DFT results

- Sn4Ge3 (space group C2/m), (001) facet, 12.3 Å slab: PBE (remark: doubtful) density of states within about 0.2 eV of the Fermi level 0.435 states/eV per atom
- H2P2ZrO6 (space group P-3m1), two-dimensional structure, 2-layer stack: PBE+D3(BJ) cleavage energy 0.29 J/m²
- Cd5ZnS3Se3 (space group P3m1), neutral Li at an interstitial site (Li_i), supercell size: 48 atoms: r2SCAN largest shift of a host atom 0.139 Å
- MoSeTe (space group P6_3mc), two-dimensional structure, number of layers: 1: LDA (remark: doubtful) ionization potential 5.78 eV
- Cs3HF2 (space group Immm), (001) facet, 6.4 Å slab: PBEsol+D3(BJ) ionization potential 3.59 eV
- K2TiWO6 (space group Amm2): r2SCAN (remark: doubtful: the average over energy may be far from the value at the Fermi level itself, and can even change the other way) density of states within about 0.4 eV of the Fermi level 0.025 states/eV per atom
- RhNiPb4 (space group I422): PBE bulk modulus 73 GPa
- SrGeMoO6 (space group P312): PET-OMat-S (machine-learned potential) elastic constant C44 32.44 GPa, Poisson's ratio (Hill average) 0.313, longitudinal speed of sound in a polycrystal 5.709 km/s, transverse speed of sound in a polycrystal 2.976 km/s, elastic Debye temperature 413.0 K
- Hf2CH (space group R-3m), (10-10) facet, 3.8 Å slab: PET-MAD-S 1.6 (machine-learned potential) surface energy 2.39 J/m²
- TaWS3Se (space group C2/m), two-dimensional structure, number of layers: 1: PBE+D3(BJ) (remark: doubtful) work function 5.54 eV
- rubidium hexafluoronickelate(IV) (space group Fm-3m), (110) facet, 11.9 Å slab: PBE calculated band gap 1.55 eV
- CoNi2 (space group P-3m1), (0001) surface, 12.0 Å film: PBEsol calculated band gap 0.00 eV
- RuFe2 (space group Fmmm), (001) facet, 6.2 Å slab: PBE calculated band gap 0.00 eV
- cesium dichloroiodide (space group R-3m), (11-20) facet, 6.0 Å slab: HSE06@PBE electron affinity 3.35 eV
- β-silicon nitride, (0001) facet, 7.3 Å slab: PET-OMat-S+D3(BJ) (machine-learned potential) surface energy 3.12 J/m² [expt.: Si3N4 (phase not stated): mean surface energy = 1.8 J/m² (clean powder surface)]
- D022 ZrAl3 (space group I4/mmm), neutral Al-on-Zr antisite, 36-atom cell: LDA density of states within about 0.4 eV of the Fermi level 0.344 states/eV per atom
- tungsten difluoride dioxide (space group Cmcm), two-dimensional structure, 3-layer stack: rev-vdW-DF2 calculated band gap 2.41 eV
- B1 zirconium nitride, O-for-N substitution (O_N), 1 of 16 replaced: SevenNet-l3i5 (machine-learned potential) substitution energy -1.46 eV
- In3NPAs (space group Imm2), neutral O at an interstitial site (O_i), pure-element reservoirs, 30-atom supercell: PBE (remark: doubtful: it includes the strain energy of another functional's geometry) formation energy -0.60 eV
- pseudobrookite magnesium dititanate: rev-vdW-DF2 calculated smallest direct gap 2.851 eV [expt.: band gap = 3.4 eV (pseudobrookite)]
- Sr2ZrSnO6 (space group P4/mbm): HSE06@PBE calculated band gap 4.30 eV
- Cu (space group Fm-3m), (111) surface, 4.1 Å film: PBEsol density of states within about 0.2 eV of the Fermi level 0.351 states/eV per atom
- ScGaMgO4 (space group R3m), (11-20) facet, 6.7 Å slab: PBE calculated smallest direct gap 3.089 eV
- Ni3PdGe2Si2 (space group Pm): PET-OMat-S (machine-learned potential) formation energy -0.37 eV per atom
- ordered Ge0.2Si0.8 (space group Cm), Mg-for-Si substitution (Mg_Si) (site 1 of 8), 1 of 24 replaced: PBE (remark: doubtful: the moment doesn't fit the electron count, so bands are partly filled on this k-mesh) net spin moment of the cell 0.874 μB, largest spin moment on one atom 0.058 μB
- Li2CdSnGe2 (space group R3m), (11-20) surface, 6.7 Å film: PBEsol density of states within about 0.2 eV of the Fermi level 0.411 states/eV per atom
- CrSn2 (space group P6422): PBEsol density of states within about 0.2 eV of the Fermi level 0.701 states/eV per atom, spin polarisation near the Fermi level 10.11 %, largest spin moment on one atom 2.736 μB
- zinc-blende gallium antimonide: PBE+D3(BJ) volume 29.1 Å³ per atom
- hcp ruthenium (space group P6_3/mmc), neutral H at an interstitial site (H_i), supercell size: 36 atoms: PBEsol density of states within about 0.4 eV of the Fermi level 0.747 states/eV per atom
- ordered HfSSe0.5Te0.5 (space group P3m1), Y-for-Hf substitution (Y_Hf) (6-fold site), 1 of 8 replaced: rVV10 substitution energy -0.53 eV
- anti-CdCl2-type cesium oxide (space group R-3m), (11-20) facet, 6.2 Å slab: r2SCAN mean distance to the nearest neighbour 2.659 Å, distance between the film's outermost nuclei 4.412 Å, shortest distance between two atoms 2.577 Å
- ordered Ge0.25Si0.75 (space group Pmc2_1), (010) facet, H-terminated 13.4 Å slab: r2SCAN surface energy relative to the bulk and H2 molecules 0.222 J/m²